Simulation summary

Task: estimate the the learned potential PET-MAD, at its own relaxed structure and not DFT's result for tetragonal Ag₄GaP₅ (I4̄).
Answer: volume V after geometry optimisation with a machine-learned force field 18.52 Å^3/atom, MLIP formation energy (MLIP-relaxed structures) -0.064 eV per atom and MLIP energy above competing phases (MLIP-relaxed structures) 67 meV atom⁻¹